Computed values

K2Se4TiZn in P21, No. 4 was studied in r2SCAN+rVV10, where its density ρ equals 3.60 g/cm3 and its cohesive energy Ec equals 3.61 eV atom⁻¹. Within r2SCAN meta-GGA, Mg2Hg2In in I4mm is found to have a mean atomic volume of 21.9 Å3/atom. KSr2Rh in P-3m1 was studied in r2SCAN meta-GGA, where its density ρ equals 2.88 g/cm3, its signed distance to the hull of all other phases (positive above) equals 98 meV per atom, its cohesive energy Ec equals 2.53 eV atom⁻¹ and its density of states at the Fermi level equals 0.52 per eV per atom. antifluorite Rb2O in Fm-3m was studied in an independent-particle absorption spectrum (r2SCAN, shifted to HSE06's gap), where its ion-clamped dielectric constant within the independent-particle approximation (IPA) equals 3.15, its static birefringence Δn (IPA) equals 0.000, its independent-particle refractive index in the long-wavelength limit equals 1.78, its Abbe no. equals 12.9, its spread in the absorption edge across light polarizations equals 0.00 eV and its theoretical absorption onset relative to the band gap equals 0.68 eV.